Calculated properties

IrNi₃Si₄ (Cc, #9) | r2SCAN | heat of formation: -0.6 eV/atom
cubic perovskite lanthanum aluminium oxide | SevenNet-l3i5 (machine-learned potential) | heat of formation: -3.3 eV/atom [experiment: La2Al2O6 (R-3c): formation enthalpy = -3588 kJ/mol (298 K)]